Calculated properties

compound & symmetry & case & theory & volume per atom [A^3/atom] \\
\hline
tetragonal AgAlGaLiS$_4$ & I$\bar{4}$ & - & DFT-HSE06 & 20.8 \\
monoclinic Au$_3$CuO$_8$Rb$_4$ & Cm & P = 0.5 GPa & DFT-HSE06 & 21.1 \\
orthorhombic Fe$_2$MnSi$_3$ & Cmmm & - & DFT-PBEsol & 12.9 \\
Ca4N2BrI & R-3m & - & PET-MAD-S 1.6 (machine-learned potential) & 21.6 \\
monoclinic Co$_4$Fe$_3$Pd & Pm & - & DFT-PBEsol & 11.4 \\
cubic I$_6$Rb$_2$Te & - & - & DFT (LDA) & 39.9 \\
hexagonal CrMo$_2$N & P6$_3$/mmc & - & DFT-PBEsol & 12.1 \\
rhombohedral CrF$_6$Tl & R$\bar{3}$ & biaxial ε$_∥$ = +1.5%, (0001) plane & r2SCAN+rVV10 & 13.1 \\